formula, system, theory, remark, result
HCO adsorbed on Rh(111) precovered with 9.9 F per nm², 1.01 nm² cell, RPBE//rev-vdW-DF2, the same calculation in rev-vdW-DF2 missed its lab check on clean surfaces, "E_form (ref. CH4(g), H2O(g), H2(g)) 2.37 eV"
O vacancy near the amorphous La2O3/amorphous SiO2 interface, "site in the amorphous SiO2 film, 4.6 Å off interface 2, CN = 2 (Si), electron chemical potential at the a-La2O3 VBM, with respect to O2 molecules", HISS, one site in one model; includes a wider rearrangement of the stack; not converged with the cell's size; not checked against measurements, "ΔEf, charge state +1 4.89 eV"
C2H5 adsorbed on Si/Ti-terminated C54-TiSi2(131) (axes a < b < c), -, optB88-vdW//rev-vdW-DF2, the same calculation in rev-vdW-DF2 missed its lab check, "E_f (vs. CH4(g), H2(g)) 0.61 eV"
MeCp-precovered Ir(211) (1.6 ligands/nm²) with adsorbed OH, supercell area of 1.82 nm², RPBE//rev-vdW-DF2, the same calculation in rev-vdW-DF2 missed its lab check on clean surfaces, "E_f (vs. H2O(g), H2(g)) -0.21 eV"
indium on the hafnium site near the interface of a-HfO2 on a-InGaZn4O7, "a-HfO2, 0.6 Å from interface 2, 7-fold O-coordinated site, EF = VBM of a-InGaZn4O7, μ referenced to tetragonal In and hcp Hf", DFT (r2SCAN), one site in one model; not converged with the cell's size; not checked against measurements, "ΔEf, charge state +1 6.85 eV; ΔEf, charge state 0 7.68 eV; ΔEf, charge state -1 7.95 eV"
"Ni(PF3)/SiCl-covered δ-Ni2Si(100) (b < a < c, Ni-terminated, 8.6 SiCl/nm²)", supercell area of 1.05 nm², RPBE//rev-vdW-DF2, "the same calculation in rev-vdW-DF2 missed its lab check on clean surfaces; the layer rearranges into a higher form than its reference, and a lower one may exist; the layer has a lower arrangement that the search missed", "E_form using solid Ni and HF, PH3 and H2 gases as references -0.30 eV; adsorption energy penalty vs. the clean surface (positive = weaker binding) 1.96 eV"
Al(N(CH3)2)3I adsorbed on Al/Cu-terminated θ-CuAl2(101), -, RPBE//rev-vdW-DF2, the same calculation in rev-vdW-DF2 missed its lab check, "formation energy E_f with respect to solid aluminum and gaseous CH4, NH3, HI and H2 5.06 eV"
vacant O site near the interface of the HfO2/SiO2 stack on the (001) face of Si, "1.8 Å into the amorphous HfO2 from interface 3, the second interface of SiO2 with HfO2, at a site bonded to 3 Hf, Fermi level at the VBM of Si, against O2 molecules", HISS, one site in one model; a lower structure may be missing; not checked against measurements, "ΔEf, charge state +2 4.60 eV"
"Al vacancy near the SiO2/Al0.25Ga0.75N interface, polar faces of Al0.25Ga0.75N", "5.8 Å into the Al0.25Ga0.75N from interface 1, the metal face, (0001), of Al0.25Ga0.75N against SiO2, at a site bonded to 4 N, Fermi level at the VBM of Al0.25Ga0.75N, against fcc Al", HISS, one site in one model; not converged with the cell's size; an unsure charge correction; a hybrid's energy for a metal is a doubtful reference; not checked against measurements, "ΔEf, charge state -3 16.97 eV"
tantalum on the aluminum site near the interface of a-Al2O3 on a-InGa3Zn2O8, "0.1 Å into the amorphous InGa3Zn2O8 from interface 1, at a site bonded to 5 O, Fermi level at the VBM of amorphous InGa3Zn2O8, against bcc Ta and fcc Al", HISS, one site in one model; a hybrid's energy for a metal is a doubtful reference; not checked against measurements, "ΔEf, charge state +2 -5.61 eV"
C2H5 on (CH3)3CN-precovered Mo(110) (2.9 (CH3)3CN/nm²), supercell area of 1.75 nm², r2SCAN+rVV10//rev-vdW-DF2, the same calculation in rev-vdW-DF2 missed its lab check on clean surfaces, "E_f (vs. CH4(g), H2(g)) 0.68 eV"
SiH3SiH2SiH2 adsorbed on Ni/Si-terminated NiSi(111) precovered with 1.9 (EtCp) per nm², 1.54 nm² cell, r2SCAN+rVV10//rev-vdW-DF2, the same calculation in rev-vdW-DF2 missed its lab check on clean surfaces, "E_f (vs. SiH4(g), H2(g)) -1.10 eV"
CH2CH2OH on CH2CHCH2-precovered Ru(0001) (2.9 CH2CHCH2/nm²), supercell area of 1.02 nm², rev-vdW-DF2, this method missed its lab check on clean surfaces, "E_form (ref. CH4(g), H2O(g), H2(g)) 1.48 eV; adsorption energy penalty vs. the clean surface (positive = weaker binding) 0.28 eV"
CH3CH adsorbed on HfN(100) exposing both Hf and N atoms, -, rev-vdW-DF2, this method missed its lab check, "E_f (vs. CH4(g), H2(g)) 1.85 eV"
O_i near the a-HfO2/1L-WS2 interface, "0.3 Å into the monolayer WS2 from interface 1, bonded to 3 Hf at charge +1, bonded to 3 Hf at charge -2, Fermi level at the VBM of monolayer WS2, against O2 molecules", HISS, one site in one model; the defect moves or rebonds away from this site; its depth differs with its charge; not checked against measurements, "ΔEf, charge state +1 0.35 eV"
"SiH3SiH2 on the PF3-modified CoSi2(111) slab (silicon termination, initial PF3 surface density 1.8 per nm²)", supercell area of 1.12 nm², RPBE//rev-vdW-DF2, the same calculation in rev-vdW-DF2 missed its lab check on clean surfaces; an adsorbed state may be short-lived, "E_f (vs. SiH4(g), H2(g)) -0.17 eV"